Simulation summary

* V segregant at the N-terminated Cu(111)/WC-type TaN(0001) coincidence interface, one solute per 0.66 nm² of interface, lattice-matched at 4:3 surface cells with a 30° twist, mismatch strain of -0.6% and -0.6% taken up by TaN: GGA-PBEsol (remark: the same calculation in r2SCAN missed its lab check; an idealized interface, with no sites tried inside the TaN; the two sides sheared, so it depends on the coverage; the fracture surfaces are metastable) Δ(2γ_int) per solute atom in the Rice-Wang model, solute on the Cu fracture surface (negative = embrittling) 2.88 eV
* C on O's site with added H near the interface of amorphous SiO2 on β-Ga2O3(-201), 3.2 Å into the β-Ga2O3 from interface 1: HSE (remark: one site in one model; the passivant doesn't stay bonded at the defect; its depth differs with its charge) net spin magnetic moment in charge state -1 0.00 Bohr magnetons
* gaseous W(SiBrCl2)Br4: ωB97X-D3(BJ) dipole moment 1.15 D
* bare cubic zinc-blende ZnS(110), etch step ClF3(g) → ClF2 (on 1 S and 1 Zn) + F (on 1 Zn) (ClF3 breaking its Cl-F bond), in-plane supercell area: 1.22 nm2: HSE06-D3(BJ)//r2SCAN+rVV10 (remark: not checked against measurements) adsorption energy of the unreacted molecule (negative = exothermic) -0.91 eV, reaction energy from the separated reactants to the product -1.29 eV
* α-cristobalite SiO2(101) at a hydroxyl coverage of 4.9 nm⁻² (one OH per silanol Si), reaction O-SiH2(NEt2)* + H2O → O-SiH(NEt2)(OH)* + H2 (co-reactant's ligand exchange; following O-H* + SiH2(NEt2)2 → O-SiH2(NEt2)* + HNEt2; the grafted Si is bonded to one O of the surface), computational cell spanning 1.63 nm^2: r2SCAN+rVV10 pre-reaction HOMO level of the slab relative to E_vac -6.24 eV, vacuum-aligned lowest empty level of the slab before the surface reaction -1.05 eV, change in outward dipole moment per cell from the initial surface to the transition state -0.10 e Å
* polar orthorhombic (Pca21) HfO2, clamped to the polar phase's (101) plane at +3% biaxial strain, in its own lowest orientation: DFT-LDA (remark: not checked against measurements) shortest axis of the pseudocubic unit cell 5.013 Å, second-longest pseudocubic lattice parameter 5.127 Å, largest of the three pseudocubic cell lengths 5.196 Å
* hexagonal V2AlC (space group P6_3/mmc, #194), Ir interstitial migration: RPBE on r2SCAN geometries (remark: not checked against measurements) in-plane migration barrier, (001) plane 0.15 eV, E_m (3D), upper bound 5.76 eV, transition-state solution energy of Ir, highest saddle, vs. elemental bulk Ir 2.32 eV
* reaction RhCp(CO)2* → Rh(cyclo[CCHCHCHCH])(CO)2* + H* on Rh(211) precovered with 7.9 O per nm², periodic surface cell of 1.78 square nanometres: r2SCAN+rVV10//rev-vdW-DF2 (remark: the same calculation in rev-vdW-DF2 missed its lab check on clean surfaces' barriers; the layer rearranges into a higher form than its reference, and a lower one may exist; the slab's lower magnetic state isn't used) TS energy vs. gas-phase reactant -1.95 eV